crystal, space group, system, theory, result, experiment
B4O5S, C2, -, PBE, volumetric mass density 0.85 g/cm3; formation energy ΔEcp relative to the most competing phases -5 meV atom⁻¹; cohesive energy (E_coh) 6.43 eV atom⁻¹, -
powellite (MoCaO4), -, -, PBEsol, volumetric mass density 4.34 g/cm3, "density 4.35 g/cm³ (tetragonal, 298 K)"
scandium nickel carbide (Sc5Ni3C6), Pmm2, -, r2SCAN, volumetric mass density 4.63 g/cm3; formation energy ΔEcp relative to the most competing phases 73 meV atom⁻¹; cohesive energy (E_coh) 6.16 eV atom⁻¹; D(EF) 0.55 per eV per atom, -
MnNiAs, Pnma, -, r2SCAN, volumetric mass density 7.53 g/cm3; cohesive energy (E_coh) 3.98 eV atom⁻¹; D(EF) 0.243 per eV per atom, -
calcium lead europium selenide (CaPbEu2Se4), Pmmm, -, r2SCAN, volumetric mass density 6.31 g/cm3; formation energy ΔEcp relative to the most competing phases 15 meV atom⁻¹; cohesive energy (E_coh) 4.32 eV atom⁻¹; D(EF) 0.03 per eV per atom, -
strontium tin hydride (Sr3SnH2), Cmcm, -, r2SCAN, volumetric mass density 3.92 g/cm3; formation energy ΔEcp relative to the most competing phases 1 meV atom⁻¹; cohesive energy (E_coh) 2.93 eV atom⁻¹, -
NaMnCrO4, Imma, -, r²SCAN+U, volumetric mass density 4.22 g/cm3, -
SrV2O6, Cmc21, no spin, r²SCAN+rVV10, volumetric mass density 3.51 g/cm3; cohesive energy (E_coh) 6.04 eV atom⁻¹, -